{"compound": "CoBC", "space_group": "P-6m2", "method": "DFT-PBE", "formation energy from the elements [eV atom⁻¹]": 0.3}
{"compound": "Pt4NiSi5", "space_group": "P3m1", "method": "SevenNet-l3i5 (machine-learned potential)", "formation energy from the elements [eV atom⁻¹]": -0.5}
{"compound": "orthorhombic ordered PbTe0.75S0.25", "space_group": "Cmmm", "method": "PET-OMAD-S (machine-learned potential)", "formation energy from the elements [eV atom⁻¹]": -0.2}
{"compound": "monoclinic BAlN2", "space_group": "Cm", "method": "rSCAN", "formation energy from the elements [eV atom⁻¹]": -1.2}
{"compound": "rhombohedral Ta3Ti2C3Si2", "space_group": "R3m", "method": "DFT-PBEsol", "formation energy from the elements [eV atom⁻¹]": -0.6}
{"compound": "trigonal RuMoN2", "space_group": "P3m1", "method": "PET-OMat-S (machine-learned potential)", "formation energy from the elements [eV atom⁻¹]": 0.0}
{"compound": "rhombohedral MgCdW2O6", "space_group": "R3", "method": "vdW-DF", "remark": "doubtful: it includes the strain energy of another functional's geometry", "formation energy from the elements [eV atom⁻¹]": -1.9}
{"compound": "orthorhombic Ca2TiSnO6", "space_group": "Pmm2", "method": "DFT-PBEsol", "formation energy from the elements [eV atom⁻¹]": -2.7}
{"compound": "monoclinic CuCo2GaO4", "space_group": "C2/m", "method": "DFT-PBE", "remark": "doubtful: it includes the strain energy of another functional's geometry", "formation energy from the elements [eV atom⁻¹]": -0.8}
{"compound": "CaMoO2S", "space_group": "P4/mmm", "method": "DFT-PBE", "remark": "doubtful: it includes the strain energy of another functional's geometry", "formation energy from the elements [eV atom⁻¹]": -1.8}
{"compound": "monoclinic In2AlSb3", "space_group": "Cm", "system": "Cm site ordering, fraction of unlike pairs = 39%", "method": "PET-OMat-S (machine-learned potential)", "formation energy from the elements [eV atom⁻¹]": -0.1}
{"compound": "tetragonal Mg6AuPd", "space_group": "P4/mmm", "method": "PET-OMat-S (machine-learned potential)", "formation energy from the elements [eV atom⁻¹]": -0.3}
{"compound": "Sn2GeC", "space_group": "Pmm2", "method": "SCAN", "formation energy from the elements [eV atom⁻¹]": 0.7}
{"compound": "Ta3MoS7Se", "space_group": "P3m1", "method": "SevenNet-0 (machine-learned potential)", "remark": "doubtful: it includes the strain energy of another functional's geometry", "formation energy from the elements [eV atom⁻¹]": -1.0}
{"compound": "Ti6BC3", "space_group": "Amm2", "method": "PET-OMat-S (machine-learned potential)", "formation energy from the elements [eV atom⁻¹]": -0.5}
{"compound": "tetragonal Ba2TiSnO6", "space_group": "P4/mmm", "method": "DFT-PBE", "formation energy from the elements [eV atom⁻¹]": -2.6}